DFT results

When a TiSi2/AlGaAs2(001) Schottky contact is calculated with r2SCAN with HSE06 band edges (remark: this method failed a lab check: a barrier's change between two contacts on one III–V crystal; this method failed a lab check: a barrier's change between two nitrides or other such compounds on Si or Ge), the barrier height ΦBn is 0.80 eV and the barrier height ΦBp is 0.94 eV.
When Ir(001) on La2O3(0001) (A-type sesquioxide structure) is calculated with r2SCAN+rVV10, the metal–substrate distance is 1.95 angstrom.
When the Cu(001)–BaF2(111) interface is calculated with r2SCAN+rVV10 with HSE06 band edges, the barrier height ΦBn is 3.22 eV.
We ran r2SCAN+rVV10 with HSE06 band edges on Pm-3m LaZn(110) on R3m GeTe(11-20) (remark: this method failed a lab check: a barrier's change between two metals on one substrate) and found that its barrier height ΦBn is 0.37 eV.
We ran r2SCAN with HSE06 band edges on a NbTc gate on Al2O3 (remark: a learned potential made the glass; doubtful) and found that its barrier height ΦBp is 4.346 eV.
When C2/m TaAs2(10-1) on P42/mnm TaO2(110) is calculated with r2SCAN+rVV10, the minimum interfacial distance is 2.08 angstrom and the Φ(TaAs2) − Φ(TaO2) is 1.75 eV.
When a GaAs/GaAs0.875P0.125 heterostructure on AlP(001) is calculated with HSE06 + SOC, the conduction band offset of GaAs0.875P0.125 with respect to GaAs is 0.052 eV, the valence band offset of GaAs with respect to GaAs0.875P0.125 is 0.080 eV, the calculated band gap Eg of GaAs is 1.470 eV and the calculated band gap Eg of GaAs0.875P0.125 is 1.602 eV.
When the TiSi2(111) (Fddd)/tetragonal AgInTe2(110) interface is calculated with r2SCAN+rVV10, the minimum interfacial distance is 2.42 angstrom and the dipole potential step across the interface is 0.17 eV.
When a Dy/AlN(0001) Schottky contact is calculated with r2SCAN with HSE06 band edges (remark: this method failed its lab check; 4f levels left out), the barrier height ΦBn is 1.43 eV and the barrier height ΦBp is 4.18 eV.
We ran HSE06 + SOC on In0.875Ga0.125As0.375Sb0.625/InAs0.5Sb0.5 on InP0.3125Sb0.6875(001) (remark: a layer has next to no gap) and found that its conduction band offset of InAs0.5Sb0.5 with respect to In0.875Ga0.125As0.375Sb0.625 is 0.003 eV, its valence band offset of In0.875Ga0.125As0.375Sb0.625 with respect to InAs0.5Sb0.5 is 0.074 eV, its calculated band gap Eg of In0.875Ga0.125As0.375Sb0.625 is -0.035 eV and its calculated band gap Eg of InAs0.5Sb0.5 is 0.042 eV.
When a Ge/In0.4375Al0.125Ga0.4375P heterostructure on GaAs(110) is calculated with HSE06 + SOC, the valence band offset of Ge with respect to In0.4375Al0.125Ga0.4375P is 1.094 eV, the calculated band gap Eg of Ge is 0.711 eV and the calculated band gap Eg of In0.4375Al0.125Ga0.4375P is 2.121 eV.
We ran a dielectric-dependent hybrid + SOC on a β-In0.25Ga1.75O3/β-Ga2O3 heterostructure on β-Ga2O3(001) and found that its conduction band offset of β-Ga2O3 with respect to β-In0.25Ga1.75O3 is 0.168 eV, its calculated band gap Eg of β-In0.25Ga1.75O3 is 4.863 eV and its calculated band gap Eg of β-Ga2O3 is 5.041 eV.
When an Al0.8125Ga0.1875As/In0.0625Ga0.9375As0.0625P0.9375 heterostructure on GaAs(001) is calculated with HSE06 + SOC, the conduction band offset of In0.0625Ga0.9375As0.0625P0.9375 with respect to Al0.8125Ga0.1875As is -0.098 eV, the valence band offset of Al0.8125Ga0.1875As with respect to In0.0625Ga0.9375As0.0625P0.9375 is -0.181 eV, the calculated band gap Eg of Al0.8125Ga0.1875As is 1.967 eV and the calculated band gap Eg of In0.0625Ga0.9375As0.0625P0.9375 is 1.688 eV.
We ran r2SCAN+rVV10 with HSE06 band edges on the Mo(110)–Nb2O5(110) interface and found that its barrier height ΦBn is 0.40 eV.
When a crystalline Zr3TiN4 gate on Al2O3, with 7 O/nm² at the interface is calculated with r2SCAN with HSE06 band edges (remark: a learned potential made the glass; doubtful), the barrier height ΦBp is 3.103 eV.
We ran r2SCAN+rVV10 on the tetragonal Pd4Se(100)/hexagonal Zr3Al3C5(0001) interface and found that its ideal work of separation (W_sep) is 3.92 J/m^2, its minimum interfacial distance is 2.31 angstrom and its Φ(Pd4Se) − Φ(Zr3Al3C5) is 1.94 eV.
We ran r2SCAN+rVV10 on the cubic NbRh3(100)/cubic TbTe(100) interface and found that its ideal work of separation (W_sep) is 2.84 J/m^2, its minimum interfacial distance is 2.53 angstrom and its Φ(NbRh3) − Φ(TbTe) is 1.34 eV.
When Hf0.7Ta0.3O1.84N0.2 on GaN is calculated with r2SCAN with hybrid band edges (remark: a learned potential made the glass), the ΔEv (barrier for holes from GaN into Hf0.7Ta0.3O1.84N0.2) is 0.796 eV.
When the tetragonal Mo5Si3(100)/cubic BaTe(100) interface is calculated with r2SCAN+rVV10, the minimum interfacial distance is 2.83 angstrom and the dipole potential step across the interface is 1.82 eV.
We ran r2SCAN+rVV10 with HSE06 band edges on hexagonal TaB2(10-11) on tetragonal GdVO4(110) (remark: this method failed a lab check: a barrier's change between two metals on one substrate; 4f levels left out) and found that its barrier height ΦBn is 0.47 eV and its barrier height ΦBp is 3.99 eV.
We ran r2SCAN+rVV10 on the cubic YZn(110)/hexagonal LiPd(10-10) interface and found that its ideal work of separation (W_sep) is 3.37 J/m^2, its minimum interfacial distance is 2.62 angstrom and its Φ(YZn) − Φ(LiPd) is -0.80 eV.
When the Co(0001)–B-terminated Mo2B(001) interface is calculated with r2SCAN+rVV10, the metal–substrate distance is 1.45 angstrom.
We ran r2SCAN+rVV10 on the cubic TiRu(100)/monoclinic La2SiO5(010) interface (remark: this method failed a lab check: work of separation) and found that its ideal work of separation (W_sep) is 1.58 J/m^2.
We ran r2SCAN+rVV10 on the Sb(0001)–Nb2O5(110) interface and found that its metal–substrate distance is 2.43 angstrom.